Calculated properties

Crystal  Space group  Theory  Result
Sr<sub>2</sub>NiPd<sub>3</sub>Sn<sub>4</sub>  P-4m2  r2SCAN  unscreened Drude plasma frequency ħω_p 4.82 eV; minimum unscreened ħω_p over polarizations 3.19 eV; lowest plasmon energy 12.05 eV; LSPR quality factor −ε′/ε″ (λ = 633 nm) 0.81; α<sub>s</sub> (opaque sample) 34 %; visible light transmittance of a 10 nm film 41 %
ZrPtAl<sub>5</sub>  P4/mmm  r2SCAN  unscreened Drude plasma frequency ħω_p 4.90 eV; minimum unscreened ħω_p over polarizations 3.45 eV; lowest plasmon energy 16.91 eV; α<sub>s</sub> (opaque sample) 42 %; visible light transmittance of a 10 nm film 27 %; width of the hyperbolic region 0.00 eV
ScPt<sub>2</sub>In<sub>7</sub>  I4/mmm  r2SCAN  unscreened Drude plasma frequency ħω_p 5.57 eV; minimum unscreened ħω_p over polarizations 4.48 eV; lowest plasmon energy 12.40 eV; LSPR quality factor −ε′/ε″ (λ = 633 nm) 0.22; α<sub>s</sub> (opaque sample) 30 %; visible light transmittance of a 10 nm film 19 %
Ti<sub>2</sub>CrSi<sub>2</sub>  P4/mbm  r2SCAN  unscreened Drude plasma frequency ħω_p 2.66 eV; minimum unscreened ħω_p over polarizations 2.54 eV; lowest plasmon energy 19.30 eV; α<sub>s</sub> (opaque sample) 45 %; visible light transmittance of a 10 nm film 18 %; width of the hyperbolic region 0.00 eV
Ca<sub>3</sub>Au<sub>4</sub>Al<sub>2</sub>  C2/m  r2SCAN  unscreened Drude plasma frequency ħω_p 4.01 eV; minimum unscreened ħω_p over polarizations 3.20 eV; lowest plasmon energy 9.17 eV; LSPR quality factor −ε′/ε″ (λ = 633 nm) 0.56; α<sub>s</sub> (opaque sample) 34 %; visible light transmittance of a 10 nm film 32 %
Mg<sub>3</sub>Pd<sub>5</sub>  Cmmm  r2SCAN  unscreened Drude plasma frequency ħω_p 5.54 eV; minimum unscreened ħω_p over polarizations 5.03 eV; LSPR quality factor −ε′/ε″ (λ = 633 nm) 0.48; α<sub>s</sub> (opaque sample) 35 %; visible light transmittance of a 10 nm film 27 %; width of the hyperbolic region 0.00 eV
HfCuAu2  Pmmn  r2SCAN  unscreened Drude plasma frequency ħω_p 5.05 eV; minimum unscreened ħω_p over polarizations 4.33 eV; lowest plasmon energy 12.20 eV; LSPR quality factor −ε′/ε″ (λ = 633 nm) 0.02; α<sub>s</sub> (opaque sample) 41 %; visible light transmittance of a 10 nm film 29 %
Y<sub>2</sub>Pt<sub>4</sub>ZnSn<sub>3</sub>  P-4m2  r2SCAN  unscreened Drude plasma frequency ħω_p 4.41 eV; minimum unscreened ħω_p over polarizations 3.16 eV; lowest plasmon energy 14.29 eV; LSPR quality factor −ε′/ε″ (λ = 633 nm) 0.34; α<sub>s</sub> (opaque sample) 42 %; visible light transmittance of a 10 nm film 42 %
PdPtCu<sub>6</sub>  P4/mmm  r2SCAN  unscreened Drude plasma frequency ħω_p 6.70 eV; LSPR quality factor −ε′/ε″ (λ = 633 nm) 0.63; α<sub>s</sub> (opaque sample) 32 %; visible light transmittance of a 10 nm film 27 %; width of the hyperbolic region 0.00 eV; average interband contribution to Im(ε) in the 800–2500 nm range 20
Ba<sub>3</sub>Ni<sub>4</sub>Ga<sub>2</sub>  C2/m  r2SCAN  unscreened Drude plasma frequency ħω_p 2.92 eV; minimum unscreened ħω_p over polarizations 1.56 eV; lowest plasmon energy 10.01 eV; LSPR quality factor −ε′/ε″ (λ = 633 nm) 0.12; α<sub>s</sub> (opaque sample) 44 %; visible light transmittance of a 10 nm film 33 %
YCuAu  P-6m2  r2SCAN  unscreened Drude plasma frequency ħω_p 5.40 eV; minimum unscreened ħω_p over polarizations 4.30 eV; lowest plasmon energy 4.74 eV; spectral width of the transmission window above the plasmon 0.00 eV; LSPR quality factor −ε′/ε″ (λ = 633 nm) 1.3; α<sub>s</sub> (opaque sample) 31 %
Y<sub>3</sub>Ni<sub>2</sub>In<sub>3</sub>  P-62m  r2SCAN  unscreened Drude plasma frequency ħω_p 3.74 eV; minimum unscreened ħω_p over polarizations 2.89 eV; lowest plasmon energy 13.24 eV; LSPR quality factor −ε′/ε″ (λ = 633 nm) 0.19; α<sub>s</sub> (opaque sample) 40 %; visible light transmittance of a 10 nm film 28 %
YTi<sub>5</sub>  P-62m  r2SCAN  unscreened Drude plasma frequency ħω_p 2.04 eV; minimum unscreened ħω_p over polarizations 1.88 eV; lowest plasmon energy 9.12 eV; α<sub>s</sub> (opaque sample) 41 %; visible light transmittance of a 10 nm film 16 %; width of the hyperbolic region 0.00 eV
Y<sub>2</sub>HfZn<sub>6</sub>  P6/mmm  r2SCAN  unscreened Drude plasma frequency ħω_p 4.47 eV; minimum unscreened ħω_p over polarizations 3.60 eV; lowest plasmon energy 14.16 eV; LSPR quality factor −ε′/ε″ (λ = 633 nm) 0.49; α<sub>s</sub> (opaque sample) 42 %; visible light transmittance of a 10 nm film 40 %
ScHfZnAl  F-43m  r2SCAN  unscreened Drude plasma frequency ħω_p 2.86 eV; lowest plasmon energy 5.38 eV; LSPR quality factor −ε′/ε″ (λ = 633 nm) 0.03; α<sub>s</sub> (opaque sample) 43 %; visible light transmittance of a 10 nm film 21 %; average interband contribution to Im(ε) in the 800–2500 nm range 32
Ti<sub>2</sub>VMo  F-43m  r2SCAN  unscreened Drude plasma frequency ħω_p 5.79 eV; lowest plasmon energy 9.99 eV; LSPR quality factor −ε′/ε″ (λ = 633 nm) 0.12; α<sub>s</sub> (opaque sample) 39 %; visible light transmittance of a 10 nm film 21 %; average interband contribution to Im(ε) in the 800–2500 nm range 30
MgPd<sub>8</sub>In<sub>2</sub>  C2/m  r2SCAN  unscreened Drude plasma frequency ħω_p 4.56 eV; minimum unscreened ħω_p over polarizations 4.17 eV; LSPR quality factor −ε′/ε″ (λ = 633 nm) 0.42; α<sub>s</sub> (opaque sample) 36 %; visible light transmittance of a 10 nm film 28 %; width of the hyperbolic region 0.00 eV
La3Al2Si4  C2/m  r2SCAN  unscreened Drude plasma frequency ħω_p 3.23 eV; minimum unscreened ħω_p over polarizations 2.92 eV; lowest plasmon energy 14.02 eV; α<sub>s</sub> (opaque sample) 44 %; visible light transmittance of a 10 nm film 23 %; width of the hyperbolic region 0.00 eV
Ta2VIr  Fm-3m  r2SCAN  unscreened Drude plasma frequency ħω_p 2.78 eV; lowest plasmon energy 15.03 eV; LSPR quality factor −ε′/ε″ (λ = 633 nm) 0.16; α<sub>s</sub> (opaque sample) 34 %; visible light transmittance of a 10 nm film 12 %; average interband contribution to Im(ε) in the 800–2500 nm range 63
Zn<sub>2</sub>Ga<sub>4</sub>Al<sub>5</sub>  P-1  r2SCAN  unscreened Drude plasma frequency ħω_p 8.41 eV; minimum unscreened ħω_p over polarizations 7.79 eV; lowest plasmon energy 14.51 eV; LSPR quality factor −ε′/ε″ (λ = 633 nm) 1.8; α<sub>s</sub> (opaque sample) 11 %; visible light transmittance of a 10 nm film 8 %
Mg<sub>3</sub>Ga<sub>4</sub>Al  Pmma  r2SCAN  unscreened Drude plasma frequency ħω_p 7.91 eV; minimum unscreened ħω_p over polarizations 7.55 eV; lowest plasmon energy 13.60 eV; LSPR quality factor −ε′/ε″ (λ = 633 nm) 1.6; α<sub>s</sub> (opaque sample) 13 %; visible light transmittance of a 10 nm film 13 %
SmZnSn  P6<sub>3</sub>/mmc  r2SCAN  unscreened Drude plasma frequency ħω_p 2.22 eV; minimum unscreened ħω_p over polarizations 1.52 eV; lowest plasmon energy 13.49 eV; α<sub>s</sub> (opaque sample) 48 %; visible light transmittance of a 10 nm film 24 %; width of the hyperbolic region 0.04 eV
Ni<sub>3</sub>Pt  C2/m  r2SCAN  unscreened Drude plasma frequency ħω_p 6.17 eV; minimum unscreened ħω_p over polarizations 5.15 eV; LSPR quality factor −ε′/ε″ (λ = 633 nm) 0.61; α<sub>s</sub> (opaque sample) 28 %; visible light transmittance of a 10 nm film 19 %; width of the hyperbolic region 0.00 eV
Ca<sub>3</sub>Mg<sub>7</sub>Pt<sub>4</sub>  C2/m  r2SCAN  unscreened Drude plasma frequency ħω_p 3.93 eV; minimum unscreened ħω_p over polarizations 3.46 eV; lowest plasmon energy 9.88 eV; LSPR quality factor −ε′/ε″ (λ = 633 nm) 0.89; α<sub>s</sub> (opaque sample) 30 %; visible light transmittance of a 10 nm film 33 %
ZrPd<sub>2</sub>Si<sub>2</sub>  Cmc2<sub>1</sub>  r2SCAN  unscreened Drude plasma frequency ħω_p 3.15 eV; minimum unscreened ħω_p over polarizations 2.80 eV; lowest plasmon energy 17.91 eV; α<sub>s</sub> (opaque sample) 46 %; visible light transmittance of a 10 nm film 29 %; width of the hyperbolic region 0.00 eV
ZrNiCuIn  F-43m  r2SCAN  unscreened Drude plasma frequency ħω_p 3.47 eV; lowest plasmon energy 14.22 eV; threshold photon energy ħω_ib for interband absorption 0.43 eV; α<sub>s</sub> (opaque sample) 49 %; visible light transmittance of a 10 nm film 34 %; average interband contribution to Im(ε) in the 800–2500 nm range 31
ordered Zr<sub>0.5</sub>Ti<sub>0.5</sub>Al  P4/mmm  r2SCAN  unscreened Drude plasma frequency ħω_p 3.77 eV; lowest plasmon energy 16.20 eV; α<sub>s</sub> (opaque sample) 43 %; visible light transmittance of a 10 nm film 27 %; average interband contribution to Im(ε) in the 800–2500 nm range 38
NiZn<sub>15</sub>  P-6m2  r2SCAN  unscreened Drude plasma frequency ħω_p 6.81 eV; lowest plasmon energy 13.66 eV; LSPR quality factor −ε′/ε″ (λ = 633 nm) 0.30; α<sub>s</sub> (opaque sample) 28 %; visible light transmittance of a 10 nm film 9 %; width of the hyperbolic region 0.00 eV
Sc<sub>3</sub>In<sub>2</sub>  R-3m  r2SCAN  unscreened Drude plasma frequency ħω_p 3.23 eV; minimum unscreened ħω_p over polarizations 2.95 eV; lowest plasmon energy 12.98 eV; α<sub>s</sub> (opaque sample) 47 %; visible light transmittance of a 10 nm film 26 %; width of the hyperbolic region 0.00 eV
Hf<sub>2</sub>TiFe<sub>3</sub>  P4/mmm  r2SCAN  unscreened Drude plasma frequency ħω_p 3.47 eV; minimum unscreened ħω_p over polarizations 3.13 eV; lowest plasmon energy 16.00 eV; α<sub>s</sub> (opaque sample) 46 %; visible light transmittance of a 10 nm film 17 %; width of the hyperbolic region 0.00 eV
Ba<sub>2</sub>NiIrSi<sub>2</sub>  P-4m2  r2SCAN+rVV10  unscreened Drude plasma frequency ħω_p 2.87 eV; minimum unscreened ħω_p over polarizations 2.02 eV; lowest plasmon energy 10.76 eV; LSPR quality factor −ε′/ε″ (λ = 633 nm) 0.09; α<sub>s</sub> (opaque sample) 51 %; visible light transmittance of a 10 nm film 42 %
BaAu8Bi3  P3m1  r2SCAN  unscreened Drude plasma frequency ħω_p 2.88 eV; minimum unscreened ħω_p over polarizations 2.53 eV; lowest plasmon energy 10.70 eV; LSPR quality factor −ε′/ε″ (λ = 633 nm) 0.25; α<sub>s</sub> (opaque sample) 37 %; visible light transmittance of a 10 nm film 19 %